DFT results

Sb4Te3 (space group R-3m), Y substituting for Sb (6-fold site), 1 in 16 / GGA-PBEsol / substitution energy: -2.81 eV
Zn2SiO4-V (space group Imma), Bi substituting for Si, 1 in 4 / GGA-PBEsol (remark: doubtful) / substitution energy: 6.40 eV
ScTe2 (space group C2/m), titanium on the scandium site (Ti_Sc), 1 in 10 / PET-OMAD-S (machine-learned potential) / substitution energy: 1.10 eV
In2Se6Zn3 (space group R3), lead on the indium site (Pb_In) (site 2 of 2), 1 in 6 / SevenNet-0 (machine-learned potential) / substitution energy: 0.86 eV